DFT results

When a single Ru adatom on Ir(110) is calculated with GGA-PBEsol (remark: functionals disagree on its spin), the shortest distance to an Ir atom at the most stable adsorption site is 2.50 angstrom, the adsorption height at the most stable site, measured from the clean surface's topmost atom is 1.25 angstrom, the Bader charge q in the most favorable site is 0.19 e and the adatom local spin magnetic moment, magnitude, by Hirshfeld analysis at the energetically most favourable site is 0.85 μ_B.